## Au2SnBi2 (P-1), Cd substituting for Au (7-fold site), 1 in 12
DFT-PBEsol results
substitution energy: 0.42 eV